DFT results

compound & case & functional & interatomic distance R(Rh-F) of the cleaving bond [Å] & breaking-bond Rh-F MBO & interatomic distance R(H-O) of the cleaving bond [Å] & breaking-bond H-O MBO & interatomic distance R(Rh-O) of the incipient bond [Å] & Mayer bond index for the forming Rh-O bond \\
\hline
transition state for the gas-phase protolysis reaction RhF6 + H2O2 → Rh(OOH)F5 + HF & on the doublet potential energy surface & ωB97X-D3(BJ) & 2.30 & 0.28 & 3.11 & 0.00 & 2.31 & 0.29 \\